Simulation summary

When Mo$_{3}$Al$_{4}$Ge$_{2}$ in C2 is calculated with r²SCAN, the ρ is 6.65 g/cm3, the signed distance to the hull of all other phases (positive above) is 45 meV/atom, the cohesive energy (E$_{coh}$) is 4.59 eV per atom and the DOS at the Fermi level is 0.33 per eV per atom.
When La$_{3}$RhBi in Pnma is calculated with r2SCAN+rVV10, the ρ is 7.80 g/cm3, the signed distance to the hull of all other phases (positive above) is -11 meV/atom, the cohesive energy (E$_{coh}$) is 5.11 eV per atom and the DOS at the Fermi level is 0.77 per eV per atom.
When Zn$_{7}$CoTa$_{16}$N$_{32}$ in P1 is calculated with r²SCAN, the ρ is 9.58 g/cm3, the signed distance to the hull of all other phases (positive above) is 37 meV/atom and the cohesive energy (E$_{coh}$) is 6.26 eV per atom.
We ran r²SCAN on MoPt2-type VPt$_{2}$ and found that its ρ is 16.78 g/cm3, its signed distance to the hull of all other phases (positive above) is -40 meV/atom and its DOS at the Fermi level is 0.54 per eV per atom.
When rhombohedral GST124 is calculated with r2SCAN+U+rVV10, the ρ is 6.33 g/cm3 and the signed distance to the hull of all other phases (positive above) is 8 meV/atom. In experiments on it, the density is 6.467 g/cm³ (stable, layered, calculated from lattice parameters).
We ran r²SCAN on Hf$_{2}$TiN$_{2}$ in R$\bar{3}$m and found that its ρ is 11.08 g/cm3, its signed distance to the hull of all other phases (positive above) is 76 meV/atom, its cohesive energy (E$_{coh}$) is 6.96 eV per atom and its DOS at the Fermi level is 0.32 per eV per atom.
We ran r2SCAN+rVV10 on pyrochlore cadmium pyrotantalate and found that its ρ is 8.35 g/cm3, its signed distance to the hull of all other phases (positive above) is -22 meV/atom and its cohesive energy (E$_{coh}$) is 6.11 eV per atom.
When YbAuSi in Imm2 is calculated with r2SCAN+rVV10, the ρ is 11.47 g/cm3, the signed distance to the hull of all other phases (positive above) is -17 meV/atom, the cohesive energy (E$_{coh}$) is 4.45 eV per atom and the DOS at the Fermi level is 0.54 per eV per atom.
When Y$_{2}$CdS$_{4}$ thiospinel is calculated with r2SCAN+rVV10, the ρ is 3.95 g/cm3, the signed distance to the hull of all other phases (positive above) is 6 meV/atom and the cohesive energy (E$_{coh}$) is 5.14 eV per atom. In the lab, it shows a density of 3.94 g/cm³ (spinel, calculated from X-ray cell).
We ran r2SCAN+rVV10 on ScInTe$_{3}$ in R3m and found that its ρ is 5.37 g/cm3, its signed distance to the hull of all other phases (positive above) is 18 meV/atom and its cohesive energy (E$_{coh}$) is 3.76 eV per atom.
We ran r²SCAN on BaPd$_{2}$Bi in Pnma and found that its ρ is 9.06 g/cm3, its signed distance to the hull of all other phases (positive above) is 3 meV/atom, its cohesive energy (E$_{coh}$) is 3.80 eV per atom and its DOS at the Fermi level is 0.34 per eV per atom.
When Hf$_{4}$BN$_{2}$ in Cmcm is calculated with r²SCAN, the ρ is 13.15 g/cm3, the signed distance to the hull of all other phases (positive above) is 55 meV/atom, the cohesive energy (E$_{coh}$) is 7.28 eV per atom and the DOS at the Fermi level is 0.28 per eV per atom.